First-principles data

Formula	Symmetry	Case	Functional	Remark	Result
Cd6SSe2Te3	Pm	-	HISS	-	mean atomic volume 30.8 A^3/atom
Mg2Al2S2Se3	P-3m1	-	rVV10	-	stiffness matrix element C13 16.58 GPa; stiffness matrix element C33 61.82 GPa; stiffness matrix element C44 12.76 GPa; Poisson's ratio from the Hill-averaged bulk and shear moduli 0.277
Bi3InSe6	R3m	-	PET-OMAD-S+D3(BJ) (machine-learned potential)	-	enthalpy of formation -0.41 eV/atom
Cd2YSnN	P4/mmm	-	r²SCAN	-	incompressibility 86 GPa
Ga2AlPSb2	P3m1	(10-10) plane strained biaxially by +2%, remaining dimensions unchanged	vdW-DF3-opt2	-	electronic density of states near the Fermi level (within about 0.2 eV) 0.051 states/eV per atom
BeZn4Se2Te3	Cm	-	SevenNet-l3i5 (machine-learned potential)	-	incompressibility 48 GPa
Na2LiAc3Sb3H3	R32	-	r²SCAN	doubtful	orientationally averaged electronic relative permittivity ε_r,∞ 9.820; long-wavelength refractive index n_∞ averaged over polarisation directions 3.134
Y3CoAl3Si2	P-62m	-	HSE	-	lowest optical-branch frequency at the BZ center (negative for an imaginary mode) 141.1 cm^-1